Crystal  Case  Functional  Remark  Transition-state N–N bond length for the bond being broken [angstrom]  Magnitude of the imaginary frequency at the transition state in the rigid-slab approximation [cm^-1]  net Bader charge of the adsorbate at the transition state [e]  ZPE correction to Ea,fwd [eV]
reaction N2H4* → 2 NH2* on Ru(10-15) precovered with 0.6 cymene per nm²  1.69 nm² cell, cymene: p-cymene  rev-vdW-DF2  the search may have missed a lower arrangement of the layer  1.83  495  -0.09  -0.10